First-principles data

crystal	symmetry	case	method	remark	result
3C polytype of SiC (F-43m) with lead substituting for 3.12% of the silicon at a dopant density of 1.5×10²¹ cm⁻³	-	periodic array of neutral dopants, at the undoped r2SCAN lattice, no spin-orbit coupling	HSE06 on r2SCAN geometries	not checked against measurements	mean energy of the Pb s level in the conduction band (above the valence band edge) 5.13 eV; bottom of the Pb s level in the conduction band (above the valence band edge) 5.13 eV; top of the Pb s level in the conduction band (above the valence band edge) 5.13 eV; filling of the Pb s level in the conduction band 0.0 %; share on Pb of the Pb s level in the conduction band 27 %
diffusion of the interstitial H along the Σ5 (001) twist grain boundary in diamond-cubic Si	-	charge -1	PBEsol	not checked against measurements; no finite-size charge correction	Em along [310] 0.72 eV
Ta atom dissolved interstitially in amorphous Ti37Al27C36	-	relaxed from the largest voids, mean over sites	RPBE on r2SCAN geometries	not checked against measurements; a learned potential made the glass	E_sol vs. bulk Ta 0.10 eV
theta-aluminium oxide	-	Si–Si defect pair (SiAl–SiAl), charge +1, spin 1/2, on the Al site with 4 O at a mean 1.77 Å and the Al site with 4 O at a mean 1.77 Å, about Cs symmetry, nucleus: Al with 6 O at 1.86 to 2.06 Å, 3.43 Å from the atom with the most spin, mean of 2 alike	r2SCAN on HSE06 geometries	this charge is never the stable one	e²qQ/h of ²⁷Al 3.55 MHz; local spin population from Voronoi analysis 0.007 electrons
the reaction Ru(acac)2* → Ru(acac)* + acac* on Al-terminated RuAl(100) precovered with 7.4 Al per nm²	-	1.61 nm² cell, acac: acetylacetonate	harmonic transition-state theory on r2SCAN+rVV10//rev-vdW-DF2	the same calculation in rev-vdW-DF2 missed its lab check on clean surfaces' barriers	log10 kf(200 °C) in s⁻¹ 9.1; log10 kf(300 °C) in s⁻¹ 10.0; log10 kf(400 °C) in s⁻¹ 10.6
dissociation of Si(CH3)3(OC(CH3)(CHC(CH3)(O)))* into acac* and Si(CH3)3* on the Ni(111) surface	-	acac: acetylacetonate	rev-vdW-DF2	not checked against measurements	ΔrE for separately adsorbed species 0.19 eV
Mg segregated at the Σ7 (321)[-111] symmetric tilt grain boundary in fcc Ir	-	one solute atom per 0.83 nm²	r2SCAN	this method missed its lab check	solute binding energy at the most stable site relative to a substitutional site in bulk Ir, negative if bound -0.17 eV
clean Ta(110)	-	ordered monolayer of C6H6O (R-OH → RO* + ½ H2, R = phenyl), 3.72 molecules per nm², 2 per cell	rev-vdW-DF2	this kind of calculation missed its lab check; such changes were mostly too negative; a ring has leant over, and binds through its carbons	overlayer-induced change in work function ΔW -1.87 eV
VSi2	P6222	Br trapped at a vacancy of Si	PBEsol on rescaled r2SCAN geometries	not checked against measurements; the lowest interstitial has a host atom off its site, which may take a high barrier to reach; in the undisturbed crystal it would dissolve less, bind to vacancies much more strongly and perhaps move faster	common logarithm of the vacancy content per matrix atom that puts half of the Br in Br–vacancy complexes at 100 °C -93.4; common logarithm of the vacancy content per matrix atom that puts half of the Br in Br–vacancy complexes at 400 °C -51.7; common logarithm of the vacancy content per matrix atom that puts half of the Br in Br–vacancy complexes at 800 °C -32.3
bixbyite indium sesquioxide	Ia-3, no. 206	vacancy–Ga defect pair (VIn–GaIn), on the In site with 6 O neighbours at a mean 2.19 Å and the In site with 6 O neighbours at a mean 2.19 Å, net spin 1 μB at charge -2 and 0 μB at charge -3, in a metastable form at charge -3	DD-r2SCAN	one charge is never the lowest (negative U); the host also self-traps holes; from an extrapolated curve; such barriers missed their lab check, and real ones can be far lower	classical hole capture barrier at charge -3 from the configuration coordinate diagram 0.54 eV
amorphous SiCN:H dielectric whose H atomic fraction is 21% (represented by Si46N32C26H28)	-	reaction Si-C + H2 → Si-H + H-C of one molecule with one Si-C bond, at one 1.91 Å bond picked as typical, with the attacked Si bonded to 2 N and 2 C, and the leaving C to 1 H and 3 Si at angles of 97°, 112° and 127° to the bond	r2SCAN on r2SCAN+rVV10 geometries	not checked against measurements; the glass is a bond-switching model; this glass's gap and easiest reactions may be those of defects	energy of the molecular precursor state relative to the gas-phase molecule plus the empty glass 0.04 eV
a Ge vacancy near the interface of HfO2 on Ge(001)	-	1.8 Å into the Ge from interface 1, the upper (001) face of Ge against HfO2, at a site bonded to 4 Ge	HSE06	one site in one model; one charge is only metastable; the defect moves or rebonds away from this site; includes a wider rearrangement of the stack; not converged with the cell's size; this method missed its lab check	thermodynamic charge-state transition energy (+2/-2) measured from the valence band top of amorphous HfO2 2.74 eV; Ec − E(+2/-2), amorphous HfO2 2.81 eV